First-principles data

Formula; Space group; Method; Result
Sr₄PaN₄; C2/m, #12; r2SCAN+rVV10; "surface energy of the lowest termination of the easiest face 0.47 J/m²; work function of the lowest termination of the easiest face 2.84 eV"
BiGaO3; I4/m; r2SCAN; surface energy of the lowest termination of the easiest face 0.54 J/m²
Ba4Hf3Nb4O15; P4/mmm; r2SCAN; surface energy of the lowest termination of the easiest face 1.06 J/m²
Ba₂La₅As₃S₄; R3m, #160; r2SCAN; surface energy of the lowest termination of the easiest face 1.00 J/m²
BaTi30Mo6N39; P-31m; PBEsol; "surface energy of the lowest termination of the easiest face 0.04 J/m²; work function of the lowest termination of the easiest face 1.93 eV"
SrN₂ (strontium pernitride); I4/mmm, #139; r2SCAN; surface energy of the lowest termination of the easiest face 0.45 J/m²
Sr₃Nb₂O₇; I4/mmm, #139; r2SCAN; "surface energy of the lowest termination of the easiest face 0.67 J/m²; work function of the lowest termination of the easiest face 2.14 eV"
Ba3MgAu5; P-62m; r2SCAN; surface energy of the lowest termination of the easiest face 0.50 J/m²
Th₂BCl₂; R3̄m, #166; r2SCAN+rVV10; "surface energy of the lowest termination of the easiest face 0.12 J/m²; work function of the lowest termination of the easiest face 4.44 eV"
Ba₅LaTh₂₅P₃₂; P2/m, #10; r2SCAN; "surface energy of the lowest termination of the easiest face 0.45 J/m²; work function of the lowest termination of the easiest face 1.85 eV"
CsZr₄N₅; R3̄m, #166; r2SCAN+rVV10; "surface energy of the lowest termination of the easiest face 0.24 J/m²; work function of the lowest termination of the easiest face 2.29 eV"
Ba₃YIn₂O₄; P2₁/m, #11; PBEsol; "surface energy of the lowest termination of the easiest face 0.38 J/m²; work function of the lowest termination of the easiest face 1.13 eV"
Sc3ON2; C2/m; r2SCAN; surface energy of the lowest termination of the easiest face 1.40 J/m²
KZr₂OTe₂; P4/mmm, #123; r2SCAN+rVV10; "surface energy of the lowest termination of the easiest face 0.31 J/m²; work function of the lowest termination of the easiest face 1.50 eV"
CsSc₁₀Te₁₂; P2/m, #10; r2SCAN; "surface energy of the lowest termination of the easiest face 0.16 J/m²; work function of the lowest termination of the easiest face 1.12 eV"
Ba₂Mg₁₄Pt₈Cu₂₁; R3̄m, #166; r2SCAN; "surface energy of the lowest termination of the easiest face 0.14 J/m²; work function of the lowest termination of the easiest face 1.87 eV"